Computed values

* zirconium tantalum niobium nitride ZrTaNb2N4 (space group P3m1), (0001) biaxial strain, ε = -2.4%: r2SCAN unit-cell parameter a 2.937 angstrom, lattice parameter c 11.31 angstrom, density ρ 10.11 g/cm^3, avg. NN distance r_NN 2.188 angstrom, min. N–1NN distance 2.161 angstrom, longest N bond length in the first coordination shell 2.261 angstrom
* InPO4 (indium orthophosphate) (space group Pnma), -1.2% strain applied along the [010] axis: r2SCAN unit-cell parameter a 8.957 angstrom, b lattice parameter 6.844 angstrom, lattice parameter c 4.840 angstrom, density ρ 4.697 g/cm^3, avg. NN distance r_NN 1.621 angstrom, min. In–1NN distance 2.064 angstrom; vs measured: unstrained InPO4 (Cmcm): density = 4.9 g/cm³
* TaNbAsP (space group Imm2), (010) biaxial strain, ε = +1.5%: PBEsol unit-cell parameter a 3.411 angstrom, b lattice parameter 3.341 angstrom, lattice parameter c 11.63 angstrom, density ρ 9.513 g/cm^3, avg. NN distance r_NN 2.555 angstrom, min. P–1NN distance 2.531 angstrom
* tin germanide SnGe (space group Pmma), -0.8% strain applied along the [100] axis: PBEsol unit-cell parameter a 4.267 angstrom, b lattice parameter 4.328 angstrom, lattice parameter c 6.174 angstrom, density ρ 5.573 g/cm^3, avg. NN distance r_NN 2.586 angstrom, min. Sn–1NN distance 2.646 angstrom
* Pb2SSe (space group R-3m): PBE unit-cell parameter a 4.316 angstrom, lattice parameter c 21.15 angstrom, density ρ 7.674 g/cm^3, avg. NN distance r_NN 3.033 angstrom
* L12 PtAu3 (space group Pm-3m), -0.5% strain applied along the [111] axis: r2SCAN unit-cell parameter a 4.076 angstrom, density ρ 19.27 g/cm^3, avg. NN distance r_NN 2.876 angstrom, min. Pt–1NN distance 2.876 angstrom, longest Pt bond length in the first coordination shell 2.889 angstrom, mean transverse normal strain 0.208 %
* intermetallic Nb2WMo2 (space group C2/m), +2.4% strain applied along the [010] axis: PBEsol unit-cell parameter a 13.04 angstrom, b lattice parameter 4.597 angstrom, lattice parameter c 2.744 angstrom, density ρ 11.44 g/cm^3, avg. NN distance r_NN 2.698 angstrom, min. Mo–1NN distance 2.663 angstrom
* intermetallic V3Cr3Ga2 (space group Pmm2): PBE unit-cell parameter a 4.706 angstrom, b lattice parameter 4.708 angstrom, lattice parameter c 4.675 angstrom, density ρ 7.186 g/cm^3, avg. NN distance r_NN 2.380 angstrom